First-principles data

At the r2SCAN meta-GGA level, VAu in P4/nmm, #129 (at 16 GPa) shows a lowest optical phonon at the zone centre (negative if imaginary) of 123.9 cm⁻¹. At the DFT (PBEsol) level, Nb2VMn3 in P4/mmm shows a lowest optical phonon at the zone centre (negative if imaginary) of 101.0 cm⁻¹.